Simulation summary

Within SCAN+rVV10, a (11-20)-oriented surface of MgPbSnS3 (magnesium lead tin sulfide) in P3m1, #156 (4.0 Å thick) is found to have an electron affinity of 2.72 eV.
A (100)-oriented surface of Fe-Ni-Ga compound Fe2NiGa in I4/mmm, #139 (5.2 Å thick) was studied in BEEF-vdW, where its density of states within about 0.2 eV of the Fermi level equals 0.976 states/eV per atom, its spin polarisation near the Fermi level equals -66.52 % and its largest spin moment on one atom equals 2.639 μB.
Within HSE06+D3, ordered PtS1.5Se0.5 in Cm, #8 is found to have a calculated smallest direct gap of 1.151 eV.
Within PET-OMat-S (machine-learned potential), a neutral Co vacancy in CrFeCo2 in P4/mmm (32-atom cell, from the pure elements) is found to have a defect formation energy of 2.18 eV.
Within r²SCAN, a neutral phosphorus vacancy defect in In3AlN2P2 in Amm2, #38 (32 atoms per supercell) is found to have a mean outward shift of the defect site's first shell of neighbours of -0.121 Å and a largest shift of a host atom of 0.388 Å.
FrLi2As (francium lithium arsenide) in Pmmn, #59 was studied in BLYP (remark: doubtful: the gap is so narrow that the bands may be inverted), where its mean electron mass equals 0.14 m_e.
The (101) surface of WRh2 in I41/amd (7.6 Å film) was studied in BEEF-vdW, where its density of states within about 0.2 eV of the Fermi level equals 0.918 states/eV per atom.
A tin-on-antimony substitution in ScHfSb (scandium hafnium antimonide) in P4/nmm, #129 (1 in every 8 substituted) was studied in vdW-DF-C09, where its density of states within about 0.4 eV of the Fermi level equals 0.793 states/eV per atom.
A neutral indium vacancy defect (site 3 of 7) in ordered In0.875Al0.125N in P3m1, #156 (48 atoms per supercell) was studied in r²SCAN, where its net spin moment of the cell equals 3 μB and its largest spin moment on one atom equals 0.586 μB.
Within HSE, a (10-10)-oriented surface of Al5Si (aluminum silicide) in P-62m, #189 (12.7 Å thick) (remark: doubtful) is found to have a density of states within about 0.2 eV of the Fermi level of 0.367 states/eV per atom.
the (100) AgPSe surface in Pnma, #62 (12.3 Å thick) was studied in LDA, where its work function equals 4.75 eV.
A (010)-oriented surface of Ta-W-Mo compound TaW2Mo in Immm, #71 (8.9 Å thick) was studied in GGA-PBEsol, where its work function equals 4.70 eV.
A (100)-oriented surface of Cs2RbMnO4 (cesium rubidium manganese oxide) in Imm2, #44 (12.5 Å thick) was studied in r2SCAN+rVV10, where its electron affinity equals 1.50 eV.
A (010)-oriented surface of Y5ScN6 (yttrium scandium nitride) in C2/m, #12 (5.1 Å thick) was studied in PET-OMat-S+D3(BJ) (machine-learned potential), where its surface energy equals 2.71 J/m2.
Within MACE-MPA-0 (machine-learned potential), a silicon-on-carbon substitution in HfTaCN in P3m1, #156 (1 in every 9 substituted) is found to have a substitution energy of 3.96 eV.
A neutral mercury vacancy defect in CuHgF5 (copper mercury fluoride) in P-1, #2 (pure-element reservoirs, 28-atom supercell) was studied in GGA-PBEsol (remark: doubtful), where its defect formation energy equals 4.23 eV.
Within GGA-PBEsol, a (100)-oriented surface of Y-Co compound Y3Co in Pnma, #62 (10.3 Å thick) is found to have a surface energy of 1.23 J/m2.
A palladium-on-copper substitution (site 1 of 4) in Pt-Ag-Cu compound PtAg3Cu4 in Pmm2, #25 (with 25% palladium) was studied in r²SCAN, where its lattice constant a equals 3.948 Å, its lattice constant b equals 3.834 Å, its lattice constant c equals 7.746 Å, its mean distance from the doped site to its 12 nearest neighbours equals 2.734 Å and its change in volume per atom equals 3.284 %.
Ca8Mg4Pd11AuAs16 in I-4m2, #119 was studied in r²SCAN, where its lattice constant a equals 8.523 Å and its lattice constant c equals 21.76 Å.
Within HSE12s, a (11-20)-oriented surface of ScZrN2 (scandium zirconium nitride) in R-3m, #166 (9.6 Å thick) (remark: doubtful) is found to have a density of states within about 0.2 eV of the Fermi level of 0.326 states/eV per atom.
Within GGA-PBEsol, the (11-20) surface of TiTa2WN4 in P3m1 (5.8 Å film) is found to have a density of states within about 0.2 eV of the Fermi level of 0.685 states/eV per atom.
Within r²SCAN, a (010)-oriented surface of Sr-Ca compound Sr5Ca in Pmmn, #59 (18.7 Å thick) is found to have a surface energy of 0.46 J/m2.
Within HSE, a (010)-oriented surface of CsNa2F3 (cesium sodium fluoride) in Immm, #71 (6.9 Å thick) is found to have a calculated smallest direct gap of 6.494 eV.
CuSnSbSe3 in P2_1/m, #11 was studied in GGA-PBEsol, where its shear modulus (Hill average) equals 18.73 GPa, its Young's modulus (Hill average) equals 48.74 GPa, its Poisson's ratio (Hill average) equals 0.301, its longitudinal speed of sound in a polycrystal equals 3.236 km/s and its transverse speed of sound in a polycrystal equals 1.726 km/s.